According to LDA, NbOI2-structured monolayer TiOCl2 (in a form with the cell's two metals shifted opposite ways, on the polar form's lattice) (remark: not checked against measurements) has a total energy with respect to the polar structure of 3.35 meV per 8-atom cell.

At the PBEsol level, NbOI2-structured monolayer NbOCl2 (-1% biaxial strain, form with the cell's two metals displaced in opposite directions, at the polar phase's lattice) (remark: not checked against measurements) shows a total energy with respect to the polar structure of 4.9 meV per 8-atom cell.

According to PBEsol, an NbOI2-type monolayer of NbOBr2 (at -1% biaxial strain, in a form with the cell's two metals shifted opposite ways, on the polar form's lattice) (remark: not checked against measurements) has a total energy with respect to the polar structure of 1.27 meV per 8-atom cell.

At the PBEsol level, an NbOI2-type monolayer of NbOFCl (F above, Cl below) (in a form with the cell's two metals shifted opposite ways, on the polar form's lattice) (remark: not checked against measurements) shows a total energy with respect to the polar structure of 0.95 meV per 8-atom cell.

According to LDA, NbOI2-structured monolayer HfOF2 (without the polar distortion, at its own equilibrium lattice) (remark: not checked against measurements; it has no polar well) has a total energy with respect to the polar structure of 0.0 meV per 8-atom cell.

According to LDA, an NbOI2-type monolayer of TiOBr2 (in a form that is antipolar, with alternate rows of cells reversed, on the polar form's lattice) (remark: not checked against measurements) has a total energy with respect to the polar structure of 1.7 meV per 8-atom cell.

According to LDA, a single layer of NbOI2-type NbOI2 (+4% biaxial strain, form with the cell's two metals displaced in opposite directions, at the polar phase's lattice) (remark: not checked against measurements) has a total energy with respect to the polar structure of 8.79 meV per 8-atom cell.